First-principles data

compound & system & method & remark & initial-state chemical shift of the Zn 2p binding energy with respect to the defect-free host, averaged over 2 atoms located 4.2 Å from the center of the defect [eV] & zinc 2p initial-state chemical shift in binding energy, referenced to the perfect lattice and averaged over the 2 atoms in the lower-valued of 2 distinct sets lying 4.9 Å from the centre of the defect [eV] & zinc 2p initial-state chemical shift in binding energy, referenced to the perfect lattice and averaged over the 2 atoms in the higher-valued of 2 distinct sets lying 4.9 Å from the centre of the defect [eV] & initial-state chemical shift of the Zn 2p binding energy with respect to the defect-free host, averaged over 2 atoms located 5.0 Å from the center of the defect [eV] & initial-state chemical shift of the zinc 2p binding energy for one atom 6.0 Å from the centre of the defect, referenced to the perfect lattice [eV] \\
\hline
zinc-blende ZnS & silver–vacancy defect pair (Ag$_\text{Zn}$–V$_\text{Zn}$), in the q = -1 charge state & r2SCAN & such values missed their lab check, which had only other elements & -0.60 & -0.55 & -0.19 & -0.45 & 0.40 \\